Calculated properties

1. CoSi2 [Fm-3m], cleavage fracture on a (111) plane decorated with In_Si substitutional defects, C1 fluorite type, In density 2.05 nm⁻² (1/4 planar primitive cells), cell kept neutral, split between atomic planes 1.53 Å apart, Si as the outermost layer on each side: RPBE on rescaled r2SCAN geometries (remark: not checked against measurements) change in relaxed cleavage energy per indium atom (energy of segregation from the crystal to the cleaved surface, negative means embrittlement) -1.68 eV, relative change in relaxed cleavage energy compared with the pristine crystal -20.4 %, relaxed cleavage energy (sum over both faces) 2.09 J/m^2